DFT results

AlMo<sub>3</sub> [Pm-3n], unsupported (100) film with a thickness of 1.42 nm, made, 11 atomic layers thick, with two Al/Mo-terminated surfaces by PBEsol on rescaled r²SCAN geometries => electronic density of states at the Fermi energy, N(E<sub>F</sub>) 0.591 states/(eV atom)
TiSi2 [Fddd], free-standing 0.62 nm thick (010) film, with a the shortest axis and c the longest, 9 atomic layers, both faces Si-terminated and cut 0.72 Å above the next Ti layer, with 4.9 H atoms/nm² adsorbed in an ordered layer on the top face by PBEsol on rescaled r²SCAN geometries => density of states at the Fermi energy per conductor atom 0.412 states/(eV atom)
RuAl (ruthenium aluminide) [Pm-3m], random substitution of aluminum by germanium, concentration 24% on the aluminum sublattice, 11.8 per 100 sites overall by GGA-PBEsol => electronic density of states at the Fermi energy, N(E<sub>F</sub>) 0.72 states/(eV atom)
Mo<sub>2</sub>N (dimolybdenum nitride) [I4<sub>1</sub>/amd], unsupported (100) film with a thickness of 0.85 nm, made, thickness of 4 atomic planes by r²SCAN => electronic density of states at the Fermi energy, N(E<sub>F</sub>) 0.493 states/(eV atom)
Mo [Im-3m], randomly placed Nb atoms on Mo sites, 6.0 per 100 lattice sites by LDA on PBEsol geometries => electronic density of states at the Fermi energy, N(E<sub>F</sub>) 0.53 states/(eV atom)
W (tungsten) [Im-3m], random substitution of tungsten by ruthenium, defect-to-lattice-site ratio 12.0:100 by r²SCAN on PBEsol geometries => electronic density of states at the Fermi energy, N(E<sub>F</sub>) 0.66 states/(eV atom)
Ir [Fm-3m], randomly placed Sn atoms on Ir sites, 2.9 per 100 lattice sites by r²SCAN on PBEsol geometries => electronic density of states at the Fermi energy, N(E<sub>F</sub>) 0.85 states/(eV atom)
PtAl<sub>2</sub> (platinum dialuminide) [Fm-3m], chemical (antisite) disorder, long-range atomic order 0.00, ordered limit 1, random limit 0 by GGA-PBEsol (remark: the lattice partly rebuilt itself on relaxing; a cell changed shape, which a film might not allow) => electronic density of states at the Fermi energy, N(E<sub>F</sub>) 0.29 states/(eV atom), energy per atom relative to the perfect crystal 0.234 eV/atom
CoSi [P213], free-standing 0.76 nm thick (111) film, 12 atomic layers, unlike faces with the top one Co-terminated and cut 0.71 Å above the next Si layer, with 3 N atoms/nm² adsorbed in an ordered layer on the top face by RPBE on rescaled r²SCAN geometries (remark: functionals differ widely on its moments) => density of states at the Fermi energy per conductor atom 0.706 states/(eV atom)
NiSi<sub>2</sub> (nickel disilicide) [Fm-3m], random substitution of silicon by copper, concentration 4% on the silicon sublattice, 2.9 per 100 sites overall by r²SCAN on PBEsol geometries => electronic density of states at the Fermi energy, N(E<sub>F</sub>) 0.24 states/(eV atom)
CuAl<sub>2</sub> (copper dialuminide) [I4/mcm], random substitution of aluminum by niobium, concentration 4% on the aluminum sublattice, 2.9 per 100 sites overall by LDA on PBEsol geometries (remark: many defects may have changed form on relaxing) => electronic density of states at the Fermi energy, N(E<sub>F</sub>) 0.34 states/(eV atom)
Al<sub>3</sub>Sc (scandium trialuminide) [Pm-3m], random substitution of aluminum by chlorine, concentration 4% on the aluminum sublattice, 2.9 per 100 sites overall by LDA on PBEsol geometries => electronic density of states at the Fermi energy, N(E<sub>F</sub>) 0.36 states/(eV atom)
NbAs (niobium arsenide) [I4<sub>1</sub>md], unsupported (001) film with a thickness of 2.95 nm, made, non-symmetric slab, 20 layers of atoms, niobium-terminated upper face decorated with ordered fluorine adatoms at an areal density of 8.3 nm⁻² by PBEsol on rescaled r²SCAN geometries => density of states at the Fermi energy per conductor atom 0.270 states/(eV atom)
NiAl [Pm-3m], randomly placed S atoms on Al sites, 6.1 per 100 lattice sites, or 12% of the Al sites by LDA on PBEsol geometries (remark: many defects may have changed form on relaxing; not fully relaxed) => electronic density of states at the Fermi energy, N(E<sub>F</sub>) 0.38 states/(eV atom)
Pt2Si [I4/mmm], free-standing 1.32 nm thick (101) film, 12 atomic layers, both faces Pt-terminated and cut 0.82 Å above the next Si layer by PBEsol + non-self-consistent spin-orbit coupling on rescaled r²SCAN geometries => electronic density of states at the Fermi energy, N(E<sub>F</sub>) 0.306 states/(eV atom)
Al3Ir [P63/mmc], free-standing 0.43 nm diameter [2-1-10] nanowire, 4 atoms per repeat, as Al3Ir by PBEsol + non-self-consistent spin-orbit coupling on rescaled r²SCAN geometries (remark: run without spin, though it may be magnetic) => electronic density of states at the Fermi energy, N(E<sub>F</sub>) 0.760 states/(eV atom)
Rh (rhodium metal) [Fm-3m], random substitution of rhodium by argon, defect-to-lattice-site ratio 5.8:100 by LDA on PBEsol geometries => electronic density of states at the Fermi energy, N(E<sub>F</sub>) 1.3 states/(eV atom)
TaC (tantalum carbide) [Fm-3m], unsupported (110) film with a thickness of 0.63 nm, made, thickness of 4 atomic planes by r²SCAN => electronic density of states at the Fermi energy, N(E<sub>F</sub>) 0.327 states/(eV atom)
Al<sub>3</sub>Pt<sub>2</sub> [P-3m1], unsupported nanowire of diameter 1.03 nm with its axis along [10-10], made, 38 atoms per unit cell, composition Al<sub>22</sub>Pt<sub>16</sub> by RPBE on rescaled r²SCAN geometries => electronic density of states at the Fermi energy, N(E<sub>F</sub>) 0.322 states/(eV atom)
Al<sub>3</sub>Pd<sub>2</sub> [P-3m1], unsupported (0001) film with a thickness of 0.52 nm, made, 5 atomic layers thick, Al surface and Pd subsurface layers on each side, 1.02 Å apart before relaxation by r²SCAN => electronic density of states at the Fermi energy, N(E<sub>F</sub>) 0.264 states/(eV atom)
TiSi (titanium monosilicide) [Pnma], unsupported (001) film with a thickness of 1.75 nm, made, thickness 28 atomic layers, two mixed Si/Ti surfaces, each cut 1.13 Å above the underlying Si/Ti layer by PBEsol on rescaled r²SCAN geometries => electronic density of states at the Fermi energy, N(E<sub>F</sub>) 0.594 states/(eV atom)
Re (rhenium) [P6<sub>3</sub>/mmc], unsupported nanowire of diameter 1.25 nm with its axis along [0001], made, 37 atoms per period by RPBE on rescaled r²SCAN geometries => electronic density of states at the Fermi energy, N(E<sub>F</sub>) 1.00 states/(eV atom)
HfN [Fm-3m], randomly placed Ru atoms on Hf sites, 12.0 per 100 lattice sites, or 24% of the Hf sites by GGA-PBEsol (remark: not fully relaxed) => electronic density of states at the Fermi energy, N(E<sub>F</sub>) 0.24 states/(eV atom)
IrAl [Pm-3m], randomly placed Ti atoms on Al sites, 6.1 per 100 lattice sites, or 12% of the Al sites by GGA-PBEsol (remark: a cell changed shape, which a film might not allow) => electronic density of states at the Fermi energy, N(E<sub>F</sub>) 0.29 states/(eV atom)